First-principles data

HSE06 run on ordered In0.2Ga0.8Sb0.2P0.8 [Cm, no. 8] finished: average electron effective mass = 0.11 m_e
r2SCAN run on AlAsPTl [R3m, no. 160] finished: average electron effective mass = 0.04 m_e